With SOGGA, we obtain for HfZrIn6 in P4/mmm (remark: doubtful: it includes the strain energy of another functional's geometry) an energy relative to the ordered P4/nmm structure of 0.031 meV atom⁻¹. Calculations on AlCoGe in #74 with vdW-DF3-opt2 (remark: doubtful: it includes the strain energy of another functional's geometry) yield an energy relative to the ordered P4/nmm structure of -20.76 meV atom⁻¹.